compound; symmetry; case; experiment; method; remark; result
rhombohedral AlGa7P2As6; R3, no. 146; +1.2% isotropic strain within the (0001) plane; -; GFN1-xTB (tight binding); -; "strain energy Es 2.351 meV atom⁻¹; ⟨σ∥⟩ (tension positive) 1.431 GPa"
NaCl-type AgI; -; -; AgI (phase not stated): electron mass 0.53 m_e (weighted average over directions); PBE; -; conduction-band effective mass 0.27 m_e
monoclinic Ru2TiWO8; P2/m, no. 10; +0.75% [001] uniaxial strain; -; r2SCAN; -; "N(E) within ~0.4 eV of EF 0.514 states/eV per atom; strain energy Es 0.148 meV atom⁻¹; uniaxial normal stress (compression negative) 0.933 GPa"
monoclinic TaFeO4; P21/c, no. 14; -; -; LDA+U; not the ground state; theoretical band gap Eg 1.2 eV
Co3NiSi4; R3; at 6 GPa; -; PBEsol; -; N(E) within ~0.2 eV of EF 0.380 states/eV per atom
orthorhombic SnSiO4; Cmmm, no. 65; same cell size and shape as SnGeO4; -; PBE; without LO-TO splitting; highest Γ-point phonon frequency 711 cm-1
PdNi; P-6m2; spins alternating (0001) planes; -; PBE; -; "maximum atom-resolved spin moment 0.754 Bohr magnetons; energy with respect to the ferromagnetically initialized state 51.50 meV per Ni atom"
CsRbClI; P4mm; -1.2% biaxial strain in the (001) plane; -; LDA; -; conduction-band effective mass 0.36 m_e